Computed values

At the r2SCAN level, AlC4Ta2Ti (P2/m, No. 10) shows a lattice parameter a of 5.361 Å, a b-axis lattice constant of 3.105 Å, a cell length c of 5.382 Å, a density of 9.556 g/cm^3, a mean nearest-neighbor separation of 2.183 Å and a ∠(a, c) of the conventional cell of 109.9 deg.
According to r2SCAN, CNZr4 (Cmmm, No. 65) has a lattice parameter a of 7.701 Å, a b-axis lattice constant of 7.726 Å, a cell length c of 3.356 Å, a density of 6.501 g/cm^3, a mean nearest-neighbor separation of 2.288 Å and a minimum distance from Zr to its nearest neighbors of 2.287 Å.
According to r2SCAN+rVV10, As2Ge2Te5 (P-3m1, No. 164) (uniaxial strain ∥ [11-20]: -2.25%) has a lattice parameter a of 4.104 Å, a cell length c of 17.02 Å, a density of 6.332 g/cm^3, a mean nearest-neighbor separation of 2.866 Å, a minimum distance from As to its nearest neighbors of 2.802 Å and a first-shell As bond distance (max.) of 3.013 Å. As measured, unstrained As2Ge2Te5 (trigonal, P-3m1) has a = 4.084, c = 17.01 Å and a density of 6.3 g/cm³ (X-ray density).
At the r2SCAN+D3(BJ) level, HfPt2Se6 (P-3m1, No. 164) (8 GPa) shows a lattice parameter a of 3.662 Å, a cell length c of 15.24 Å, a density of 9.780 g/cm^3, a mean nearest-neighbor separation of 2.527 Å and an average distance from the Hf site to its 6 nearest neighbors of 2.631 Å.